Computed values

According to r²SCAN with spin–orbit coupling, In$_{2}$AlSb$_{3}$ (space group I-4m2) (remark: The undoped crystal's own electrons and holes change the coefficient by 10 μV/K or more up to 10¹⁹ per cm³ at 900 K, and the second set's often at heavier doping and lower temperature too. Those values hang on the gap, and on giving electrons and holes the same relaxation time. r2SCAN usually makes a gap too narrow. HSE06 gives these bands a gap of 0.70 eV) has a undoped conductivity over relaxation time (300 K) of 4.4e-05 ×10¹⁸ per Ω m s, a undoped conductivity over relaxation time (600 K) of 0.017 ×10¹⁸ per Ω m s and a undoped conductivity over relaxation time (900 K) of 0.16 ×10¹⁸ per Ω m s.
According to DFT-r2SCAN, copper(II) tantalate (CuTa$_{2}$O$_{6}$) (space group P-1) has a rms displacement along one axis at 0 K (Cu) of 0.043 Å, a rms displacement along one axis at 0 K (Ta) of 0.027 Å and a rms displacement along one axis at 0 K (O) of 0.056 Å.